{"formula": "OsBa2O5", "sg": "Pnma, orthorhombic", "xc": "r²SCAN", "mean Bader charge (Ba) [e]": 1.61, "mean Bader charge (Os) [e]": 2.50, "mean Bader charge (O) [e]": -1.14}